1. monoclinic BaAs2O6 in C2/c: DFT (r2SCAN) mean Bader charge (Ba) 1.71 e, mean Bader charge (As) 2.80 e, mean Bader charge (O) -1.22 e
2. orthorhombic AgBa2F6 in Cmce: DFT (r2SCAN) mean Bader charge (Ag) 1.20 e, mean Bader charge (Ba) 1.73 e, mean Bader charge (F) -0.78 e
3. MgNiRh2C in P4/mmm: DFT (r2SCAN) mean Bader charge (Mg) 1.61 e, mean Bader charge (Ni) 0.12 e, mean Bader charge (Rh) -0.43 e, mean Bader charge (C) -0.87 e
4. cubic InAg4Ca in F-43m: DFT (r2SCAN) mean Bader charge (Ca) 1.40 e, mean Bader charge (Ag) -0.33 e, mean Bader charge (In) -0.07 e
5. monoclinic Pt2MgCa2Ge3 in Cm: DFT (r2SCAN) mean Bader charge (Ca) 1.37 e, mean Bader charge (Mg) 1.50 e, mean Bader charge (Pt) -1.67 e, mean Bader charge (Ge) -0.30 e
6. monoclinic CrCsP2Se4S3 in C2: r2SCAN+rVV10 mean Bader charge (Cs) 0.84 e, mean Bader charge (Cr) 1.32 e, mean Bader charge (P) 0.98 e, mean Bader charge (Se) -0.46 e, mean Bader charge (S) -0.76 e
7. ZrNF in P21/c: DFT (r2SCAN) mean Bader charge (Zr) 2.50 e, mean Bader charge (N) -1.68 e, mean Bader charge (F) -0.82 e
8. triclinic C16H13ClO3 in P-1: r2SCAN+rVV10 mean Bader charge (C) 0.18 e, mean Bader charge (H) 0.07 e, mean Bader charge (O) -1.17 e, mean Bader charge (Cl) -0.27 e